Calculated properties

At the r2SCAN level, SrScGa2Al2 (P-3m1) shows a closest Ga–Al contact distance of 2.53 Å, a closest Sc–Al contact distance of 2.97 Å and a closest Sr–Ga contact distance of 3.42 Å.